Formula	Symmetry	System	Method	Remark	Result
rhombohedral LAO	-	(11-20) surface	band alignment (HSE06, as a correction to r2SCAN)	about 1.3 eV more on a face of like energy	conduction-band discontinuity ΔEC relative to cubic SiC at the HSE06 level 2.31 eV
gadolinium aluminate perovskite	-	(112) surface, against: SiC	band alignment (HSE06, as a correction to r2SCAN)	about 0.3 eV more on a face of like energy	conduction-band discontinuity ΔEC relative to cubic SiC at the HSE06 level 3.25 eV
lanthanum disilicate	P2_1/c, no. 14	(10-1) surface, against: SiC	band alignment (HSE06, as a correction to r2SCAN)	-	conduction-band discontinuity ΔEC relative to cubic SiC at the HSE06 level 2.72 eV; hole barrier height Φh from cubic-phase SiC (HSE06) 1.53 eV; minimum band offset relative to cubic SiC at the most stable surface (HSE06) 1.53 eV
GaO3Sc	Pnma, no. 62	(102) surface, against: SiC	band alignment (HSE06, as a correction to r2SCAN)	about 0.6 eV more on a face of like energy	conduction-band discontinuity ΔEC relative to cubic SiC at the HSE06 level 2.04 eV